First-principles data

Crystal  Space group  Theory  Magnetic moment [μB/atom]
trigonal Li2Ge(OH)6  #147  r2SCAN+rVV10  0.00